Calculated properties

BaMgZn2Al2 in P-3m1, neutral Zn self-interstitial, supercell size: 24 atoms, reference: pure elements | AM05 (remark: doubtful: it includes the strain energy of another functional's geometry) | E_f: 0.58 eV
ScNi2AsO6 in R3 | DFT (r2SCAN) | largest on-site spin moment: 1.633 μ_B
InGa4AlN6 in R3, neutral antisite In on the Ga sublattice (site 1 of 2), 24-atom supercell | hybrid DFT (HSE06) | average outward movement of the atoms coordinating the defect site: 0.151 Å | largest displacement of a host atom: 0.162 Å
Nb5Fe in C2/m | DFT (r2SCAN) | isotropic aggregate V_P: 5.104 km s⁻¹ | polycrystalline shear wave velocity: 2.198 km s⁻¹ | elastic Debye temperature θ_D: 287.9 K
Pt9Ag5Au in Cm | EAM (force field) | incompressibility: 195 GPa
TiNb7 in I4/mmm, (100) surface, 6.9 Å film | DFT (r2SCAN) | vacuum work function: 4.69 eV
Ba2YPdO6 in Fm-3m, neutral missing Pd atom, supercell size: 40 atoms, reference: pure elements | r2SCAN+SOC | E_f: 9.85 eV
(110)-oriented Bi2SeO6 surface in Ccce, 10.7 Å thick | rVV10 (remark: doubtful: it includes the strain energy of another functional's geometry) | E_surf: 0.57 J/m²
SrGaNbO5 in C2/c | SevenNet-0 (machine-learned potential) | isotropic shear modulus μ (Hill approximation): 48.14 GPa | Young's modulus E in the Hill approximation: 124.5 GPa | highest Gamma-point phonon wavenumber of the calculated cell: 813.9 1/cm | Poisson's ratio (Hill): 0.293 | isotropic aggregate V_P: 5.842 km s⁻¹ | polycrystalline shear wave velocity: 3.161 km s⁻¹
PbCd3Se2Te2 in Cm, Sb replacing Te (next to 4 Cd), 1/8 substitution | rev-vdW-DF2 (remark: doubtful: it includes the strain energy of another functional's geometry) | ΔE_sub: 1.32 eV
In2Ga2STe3 in R3m, (11-20) surface, 6.2 Å film | DFT-PBEsol | E_surf: 0.35 J/m²
MgZnSe2 in Pmc21 | HSEsol | average electron effective mass: 0.17 m0